1. As2CdO6 [P-31m]: derived from DFT (r²SCAN) band gap of the r2SCAN run from which G0W0 starts 3.07 eV
2. chalcopyrite GeMgP2: derived from DFT (r²SCAN) band gap of the r2SCAN run from which G0W0 starts 1.74 eV
3. Cd3Li2O4 [R-3m]: derived from DFT (r²SCAN) band gap of the r2SCAN run from which G0W0 starts 1.11 eV
4. IrSnTe [P2_1/c]: derived from DFT (r²SCAN) band gap of the r2SCAN run from which G0W0 starts 0.65 eV
5. thortveitite-type In2O7Si2: derived from DFT (r²SCAN) band gap of the r2SCAN run from which G0W0 starts 3.65 eV
6. S3Tl2 [Cmc2_1]: derived from DFT (r²SCAN) band gap of the r2SCAN run from which G0W0 starts 0.90 eV
7. cubic Mg3P2: derived from DFT (r²SCAN) band gap of the r2SCAN run from which G0W0 starts 1.97 eV
8. MgZn2Te3 [Cc]: derived from DFT (r²SCAN) band gap of the r2SCAN run from which G0W0 starts 2.21 eV
9. Mg4S5Zn [R3m]: derived from DFT (r²SCAN) band gap of the r2SCAN run from which G0W0 starts 3.26 eV
10. K3V3O8 [P-3m1], start: r²SCAN: DFT (r²SCAN) band gap of the r2SCAN run from which G0W0 starts 0.83 eV
11. Cl4K2Pb [Pbam]: derived from DFT (r²SCAN) band gap of the r2SCAN run from which G0W0 starts 3.76 eV
12. BiHf2NaO6 [Imm2]: derived from DFT (r²SCAN) band gap of the r2SCAN run from which G0W0 starts 3.62 eV
13. CuLiO [I4/mmm]: derived from DFT (r²SCAN) band gap of the r2SCAN run from which G0W0 starts 1.49 eV
14. pyrochlore Cd2O7Sb2: derived from DFT (r²SCAN) band gap of the r2SCAN run from which G0W0 starts 1.40 eV
15. CuGaOS [P2_1/c]: derived from DFT (r²SCAN) band gap of the r2SCAN run from which G0W0 starts 0.44 eV
16. Cs2I8Sr3 [C2/m]: derived from DFT (r²SCAN) band gap of the r2SCAN run from which G0W0 starts 4.63 eV